Simulation summary

Formula	Space group	Case	Method	Remark	Surface energy [J/m2]	lab value
MnCoPb	P63/mmc	(11-20) surface, 6.7 Å film	PET-OMat-S (machine-learned potential)	-	0.8	-
Ge3C	R3m	(11-20) surface, film thickness 5.4 Å	GGA-PBE	doubtful: it includes the strain energy of another functional's geometry	0.6	-
WMo	Cmmm	(010) surface, film thickness 18.0 Å	optB88-vdW	doubtful: it includes the strain energy of another functional's geometry	3.2	-
Li2AgSn2	I41/amd	(001) surface, film thickness 5.0 Å	PBE+D3	-	1.1	-
ScInN2	R-3m	(11-20) surface, 4.9 Å film	GGA-PBE	-	2.1	-
ThBi2	P4/nmm	(100) surface, film thickness 6.8 Å	r²SCAN	-	1.0	-
In	I4/mmm	(001) surface, film thickness 9.1 Å	GGA-PBE	-	0.4	In (I4/mmm): mean surface energy 0.63 J/m² (generally measured just below melting point)
Ge2SiC	P3m1	(11-20) surface, film thickness 3.5 Å	r²SCAN	doubtful: it includes the strain energy of another functional's geometry	0.4	-
HfTiN	Cmmm	(010) surface, 11.3 Å film	GGA-PBEsol	doubtful: it includes the strain energy of another functional's geometry	3.0	-
In2NAs	P3m1	(11-20) surface, 3.9 Å film	PBE+D4	doubtful: it includes the strain energy of another functional's geometry	0.5	-
Ni3Sn	P63/mmc	(0001) surface, 6.3 Å film	PET-OMat-S (machine-learned potential)	-	1.4	-
RhNiAl2	P4/mmm	(110) surface, film thickness 8.4 Å	GGA-PBE	-	1.6	-
hexagonal CuS	-	(0001) surface, film thickness 22.0 Å	BLYP	-	0.5	-
WRh3	P63/mmc	(0001) surface, 10.8 Å film	BLYP	doubtful: it includes the strain energy of another functional's geometry	1.7	-
L12 Au3Ni	Pm-3m	(111) surface, 4.6 Å film	PET-OMAD-S (machine-learned potential)	-	1.1	-
Cu2GeSe4	I-42m	(101) surface, 14.3 Å film	DFT-LDA	doubtful: it includes the strain energy of another functional's geometry	0.5	-
Sc2O3	R-3c	(0001) surface, film thickness 9.6 Å	GGA-PBEsol	doubtful: it includes the strain energy of another functional's geometry	1.3	-
Ag2In3	P-3m1	(10-10) surface, film thickness 12.2 Å	GGA-PBEsol	-	0.8	-
InCu3O2	R-3m	(0001) surface, 6.5 Å film	PBEsol+D3(BJ)	doubtful: it includes the strain energy of another functional's geometry	0.4	-
orthorhombic LaGaO3	-	(001) surface, film thickness 5.5 Å	GGA-PBEsol	-	1.2	-
hexagonal WSi2	-	(0001) surface, film thickness 11.0 Å	DFT-LDA	-	2.3	-
CrB-type NiB	-	(001) surface, film thickness 5.9 Å	PET-OMat-S (machine-learned potential)	-	2.4	-
AlCu	R-3m	(11-20) surface, film thickness 5.6 Å	vdW-DF	-	1.1	-
Mo2Co	I4/mcm	(101) surface, film thickness 5.5 Å	GGA-PBE	doubtful: it includes the strain energy of another functional's geometry	3.1	-
RuIr	P-6m2	(11-20) surface, film thickness 6.8 Å	GGA-PBE	doubtful: it includes the strain energy of another functional's geometry	3.3	-
MgSnN2	P3m1	(11-20) surface, 6.9 Å film	vdW-DF2	doubtful: it includes the strain energy of another functional's geometry	1.3	-
anti-CdI2-type Ta2C	-	(11-20) surface, film thickness 6.2 Å	GGA-PBE	doubtful: it includes the strain energy of another functional's geometry	3.7	-
GaAl4As5	I-4	(100) surface, film thickness 13.5 Å	MACE-MPA-0+D3(BJ) (machine-learned potential)	-	1.3	-
PtCoOSe	R3m	(11-20) surface, film thickness 6.1 Å	GGA-PBE	doubtful: it includes the strain energy of another functional's geometry	0.7	-
CdHg4Se5	I-4m2	(100) surface, 6.6 Å film	r2SCAN+D3(BJ)	doubtful: it includes the strain energy of another functional's geometry	0.4	-
Ba2ScTaS6	R-3	(11-20) surface, film thickness 14.1 Å	PET-OMAD-S (machine-learned potential)	-	0.5	-
PtPdNi2Si2	P3m1	(11-20) surface, film thickness 7.7 Å	r²SCAN	doubtful: it includes the strain energy of another functional's geometry	1.5	-